Computed values

We ran r2SCAN meta-GGA on Sc2HfO5 [C2/c] and found that its shear modulus is 80 GPa and its Young's modulus is 210 GPa.

When Ga(OH)2Cl [C2/c, no. 15] is calculated with r2SCAN meta-GGA, the shear modulus is 5 GPa and the Young's modulus is 14 GPa.

When Tl2TiF6 [R-3m, no. 166] is calculated with r2SCAN meta-GGA, the shear modulus is 7 GPa and the Young's modulus is 19 GPa.

When LiBaCuS2 [Fddd] is calculated with r2SCAN meta-GGA, the shear modulus is 32 GPa and the Young's modulus is 82 GPa.

We ran r²SCAN+D4 on CuGa2O3(OH) [Pmn2_1, no. 31] and found that its shear modulus is 59 GPa and its Young's modulus is 156 GPa.

We ran r²SCAN+rVV10 on Ag2BeSnSe4 [I-4, no. 82] and found that its shear modulus is 16 GPa and its Young's modulus is 43 GPa.

We ran r²SCAN+rVV10 on LiZn8Be6AlS16 [P1] and found that its shear modulus is 43 GPa and its Young's modulus is 110 GPa.

We ran r2SCAN meta-GGA on marcasite NaO2 and found that its shear modulus is 12 GPa and its Young's modulus is 33 GPa.

We ran r2SCAN meta-GGA on Ag2Au8Al [C2/m, no. 12] and found that its shear modulus is 23 GPa and its Young's modulus is 66 GPa.

We ran r²SCAN+U on TiV2WO10 [P2_1, no. 4] and found that its shear modulus is 42 GPa and its Young's modulus is 94 GPa.

When MgAs2O6 [P4_2/mnm, no. 136] is calculated with r²SCAN+rVV10, the shear modulus is 127 GPa and the Young's modulus is 318 GPa.

We ran r2SCAN meta-GGA on Pd9B [P-31m] and found that its shear modulus is 43 GPa and its Young's modulus is 119 GPa.